Compound & Space group & System & Method & Remark & Result \\
\hline
amorphous Ga-Zn oxide (Ga:Zn = 5:1) & - & Ga atom (bonded to 4 O; 2.47 Å from the defect) at interstitial H (charge -1; as a hydroxyl; nearest metals Ga at 2.4 Å, Ga at 2.5 Å, Ga at 2.6 Å, Ga at 2.6 Å and Ga at 2.9 Å) & LAK on r²SCAN geometries & such values missed their lab check; a learned potential made the glass; metals trap two of the electrons; includes a lasting rearrangement of the glass & ⁷¹Ga quadrupole coupling constant (C_Q) -30.6 MHz \\
H$_2$O + Si(OH)$_3$(SiF$_3$) → SiHF$_3$ + Si(OH)$_4$ (in water) & - & 1 M in pure H2O, no dissociation, no explicit solvent waters & ωB97M-V/SMD//B3LYP-D4 & checked against only a few measurements & G(products) − G(reactants) at 25 °C -138.6 kJ mol⁻¹; electronic reaction energy -122.4 kJ mol⁻¹ \\
(2×2) phase of fcc-site O on Ir(111) at 1/4 ML coverage & - & C atom (bonded to 3 H and N; C-N 1.46 Å; one of 3 alike) of intact adsorbed Al(NMe2)3, surface coverage 0.98 nm⁻² & PBEsol ΔSCF on r²SCAN+rVV10 geometries & its lab check passed, but had no case like this & binding energy of the C 1s photoemission line (zero at the Fermi level, calibrated using one measured line) 285.36 eV \\
hydroxylated α-cristobalite SiO$_2$(101) (single silanols, 4.9 OH/nm²) & - & C atom (in C13H17O4Zr; bonded to 3 C and Zr) of the adsorbed product of the step O-Zr(MeCp)2(OMe)* + O3 → O-Zr(MeCp)(OMe)(MeCpO3)* (earlier: Zr(MeCp)2Me(OMe) binds at O-H and loses Me as CH4), surface coverage 0.61 nm⁻² & r²SCAN+rVV10 & the product may have lower forms & smallest bonded C–C distance 1.42 Å; longest C–C bond length 1.50 Å; length of the C–Zr bond 2.50 Å; height along the surface normal, measured from the adsorbate-free slab's topmost heavy atom 2.9 Å \\
CH$_3$OH* → CH$_3$O* + H* on Rh(111) already carrying 3.0 × 10¹⁴ PF$_3$/cm² & - & simulation cell of 1.01 nm² in the surface plane & harmonic transition-state theory on RPBE//rev-vdW-DF2 & - & log10(k$_1$/s⁻¹), forward step, T = 200 °C 4.9; log10(k$_1$/s⁻¹), forward step, T = 300 °C 6.3; log10(k$_1$/s⁻¹), forward step, T = 400 °C 7.3; base-10 logarithm of the per-site reverse rate constant in s⁻¹ at 300 °C and unit coverages 7.0 \\
diamond cubic Si & Fd-3m & Al on Si's site next to N on Si's site, net spin 0 μB at charge 0 and 1 μB at charge -1 & r2SCAN meta-GGA & such energies were too low in their lab check & Franck-Condon photoionization energy for electron release from charge -1 0.65 eV; photon energy of vertical emission on hole capture at charge -1, if radiative 0.12 eV \\
amorphous GaZnO_x (Ga/Zn = 2/1) & - & Ga atom (bonded to 4 O; 3.57 Å from the defect) at interstitial H (charge -1; as H on metal; nearest metals Ga at 1.6 Å, Ga at 2.5 Å, Ga at 2.9 Å, Ga at 3.0 Å and Ga at 3.2 Å) & HSE06 on r²SCAN geometries & such values missed their lab check; a learned potential made the glass; usually not the lowest form at this charge & ⁷¹Ga quadrupole coupling constant (C_Q) -17.8 MHz \\
β-Ga$_2$O$_3$ & - & (Hf$_{Ga}$ + Vac$_{Ga}$) complex, Ga sites with 4 O ligands, mean bond length 1.84 Å, and 4 O ligands, mean bond length 1.84 Å, net spin moment 1 μB when the charge is -1 and 0 μB when it is -2, metastable geometry at charge -2 & DD-r²SCAN & it has rearranged away from the named sites; one charge is never the lowest (negative U); such values missed their lab check & E$_{rel}$ (q = -1, from the q = -2 geometry) 1.35 eV; dimensionless Huang–Rhys coupling constant S for the defect relaxing in charge state -1 from its charge -2 geometry 35; effective mode energy in charge state -1, one-dimensional -1/-2 configuration coordinate 34 meV; E$_{rel}$ (q = -2, from the q = -1 geometry) 1.41 eV; dimensionless Huang–Rhys coupling constant S for the defect relaxing in charge state -2 from its charge -1 geometry 33; effective mode energy in charge state -2, one-dimensional -1/-2 configuration coordinate 38 meV \\